Calculated properties

DFT (r2SCAN) predicts that an O atom (bonded to 2 In and 1 Zn; 2.89 Å from the defect) at an O vacancy holding one H (charge +1; as H on metal; the missing O was bonded to 3 In and 1 Zn; nearest metals In at 2.1 Å, In at 2.2 Å, Zn at 2.2 Å, In at 2.4 Å and Ga at 2.9 Å) in amorphous mixed oxide of indium, gallium and zinc in the atomic proportions 3:1:1 (remark: not checked against measurements; a learned potential made the glass; without the cell's charged background, about 0.2 eV higher per unit of positive charge; with the core hole its sign may differ) has an O 1s binding energy shift in the initial-state approximation, relative to the O mean in the pristine film of 0.17 eV and an O 1s binding energy shift in the initial-state approximation, relative to the same atom without the defect of 0.12 eV.

r²SCAN ΔSCF on r²SCAN+rVV10 geometries predicts that a surface Pt atom (bonded to 9 Pt, and to C of the adsorbate; 0.2 Å above the adsorbate-free surface's top heavy atom; one of 2 alike) beside reacted AlEt3 (split into C2H5Al (on Pt) and 2 × C2H5 (on Pt)) on clean Pt(111) surface (0.94 nm⁻² coverage) (remark: its lab check passed, but had no case like this; other products may be lower) has a Pt 4f7/2 core-level binding energy relative to E$_F$ (calibrated against one experimental peak) of 71.53 eV, a XPS chemical shift of Pt 4f7/2 from the substrate component of 0.47 eV, an initial-state term of ΔE$_B$(Pt 4f7/2) relative to the substrate line of -0.01 eV and a final-state (screening) contribution to the Pt 4f7/2 binding energy shift from the substrate line of 0.48 eV.

r²SCAN on r²SCAN+rVV10 geometries gives a C atom (in C2H5; bonded to 3 H and C; one of 3 alike) of reacted AlEt3 (split into Al (on N) and 3 × C2H5 (on Si)) on bare (0001) face of beta-Si$_3$N$_4$ (0.67 nm⁻² coverage) (remark: the surface is metastable, as it has a lower form; other products may be lower) an atoms-in-molecules (AIM) charge on C in the ground state of 0.03 e, a Bader charge on C in the core-hole state, including the charge of the hole of -1.09 e, a change in adsorbate Bader electron population from the ground state to the core-hole state (overestimates electron transfer) of 0.16 and a highest minus lowest initial-state C 1s core-level shift (CLS) among like atoms of 0.35 eV.

DFT (PBEsol) predicts that grain boundary diffusion of Co along the Σ5 (210)[001] symmetric tilt grain boundary in fcc Rh (remark: the same calculation in r2SCAN missed its lab check) has a substitutional cobalt energy relative to the most stable cobalt state there of 0.00 eV, an energy of the Co_Rh–V_Rh pair relative to the most stable Co state there of 1.24 eV and a Co interstitial(cy) energy relative to the Co ground-state configuration there of 0.32 eV.

hybrid DFT (HSE06) gives Sb on Si's site next to a vacancy of Si in zinc-blende SiGe (F-43m) (an ordered alloy, net spin 0 μB at charge +1 and 1 μB at charge 0) (remark: the same atoms are lower as another defect; the spin is unsure; such barriers missed their lab check, and real ones can be far lower) an electron capture barrier from Marcus theory (initial charge state +1) of 1.10 eV, a classical hole capture barrier at charge 0 from the configuration coordinate diagram of 0.09 eV and an E$_b$ (Marcus), hole capture, q = 0 of 0.04 eV.

binary-encounter-Bethe (BEB) theory on G0W0 levels//ωB97X-D3(BJ) predicts that gaseous Hf(OMe)4(NCMe) (name: (acetonitrile)tetramethoxohafnium) (remark: not checked against measurements) has a maximum total ionisation cross section by electron impact of 32.0 Å² and an energy of the electron-impact ionisation cross-section maximum of 80 eV.

DFT (PBEsol) gives monoclinic (P21/c) Hf0.5Zr0.5O2 with S on 1.56% of the anion sites (stress-free, one quasi-random Hf16Zr16O63S cell) (remark: not checked against measurements) a shortest pseudocubic lattice parameter of 5.115 Å, a second-longest pseudocubic lattice parameter of 5.230 Å and a longest cell edge in the pseudocubic setting of 5.251 Å.

r²SCAN on r²SCAN+rVV10 geometries predicts that a surface Ga atom (bonded to 5 O, and to O of the adsorbate; 1.8 Å below the adsorbate-free surface's top heavy atom) beside the adsorbed product of the step O-GaMe2* + N2O → O-GaMe(OMe)* + N2 (earlier: GaMe3 binds at O-H and loses Me as CH4) on β-phase Ga$_2$O$_3$ (010) facet with a hydroxyl layer of 5.8 terminally bound and 5.8 bridge-bonded OH per nm² (0.73 nm⁻² coverage) (remark: the product may have lower forms) has an atoms-in-molecules (AIM) charge on Ga in the ground state of 2.00 e and a Bader charge on Ga in the core-hole state, including the charge of the hole of 2.41 e.